Computed values

C₆H₄N₆O₈Pb₃ (C2/c, monoclinic) by DFT-HSE06 => calculated minimum direct energy gap 4.68 eV, calculated E_gap with SO coupling 4.41 eV, calculated smallest same-k valence-to-conduction gap with SOC 4.41 eV
ZnMnGa₄S₈ (zinc manganese gallium sulfide) (P4̄, tetragonal) by DFT-r2SCAN => rigidity modulus 27.9 GPa, elastic modulus (E) 70.2 GPa, Poisson ratio 0.26, density ρ 3.64 g/cc, bulk modulus 47.6 GPa, elastic anisotropy (universal index) 0.94
Sr₁₁(CN₂)₂N₆ (P4₂/mnm, tetragonal) by DFT-r2SCAN => conduction-band effective mass 0.49 m₀
C14H9CuN6S (Ama2) by r²SCAN+rVV10 => conduction-band effective mass 3.50 m₀
NaB(OH)₄ (P2₁2₁2₁, orthorhombic) by DFT-r2SCAN => electron m* (∥ b) 0.53 m₀, conduction-band effective mass along a 0.53 m₀, c-axis electron effective mass 0.57 m₀
ordered Ca₃Sb₀.₅As₁.₅ (Cmc2₁, orthorhombic), 121Sb Mössbauer spectrum by r²SCAN+rVV10 => Sb Mössbauer shift δ (w.r.t. InSb) 1.17 mm/s, electric quadrupole interaction parameter eQV_zz for antimony -6.44 mm/s, antimony electric field gradient (V_zz) 14.7 ×10²¹ V/m², (V_xx − V_yy)/V_zz at the Sb site 0.62
YNiSi₃ (yttrium nickel silicide) (Cmmm, orthorhombic) by DFT-r2SCAN => mean Bader basin volume V_Bader of Y 14.5 Å3, mean Bader basin volume V_Bader of Ni 14.9 Å3, mean Bader basin volume V_Bader of Si 17.3 Å3
Ba-In-Sn compound Ba₂InSn₇ (P4̄m2, tetragonal) by DFT-r2SCAN => unscreened Drude plasma energy 4.96 eV, smallest principal Drude plasma energy ħω_p 1.55 eV, lowest plasmon frequency 11.07 eV, plasmonic FOM (−Re ε/Im ε) at 633 nm 0.03, α_s (opaque sample) 36 %, daylight transmittance of a 10 nm film 20 %